Simulation summary

Li2AgAl3O6 (C2/m), neutral vacant O site (site 3 of 3), relative to the pure elements, supercell of 36 atoms / revPBE (remark: doubtful: it includes the strain energy of another functional's geometry) / formation energy 6.60 eV
CrSiTe3, neutral Si on the Cr site in a sheet, relative to the pure elements, supercell of 30 atoms / SevenNet-0+D3(BJ) (machine-learned potential) / formation energy 0.83 eV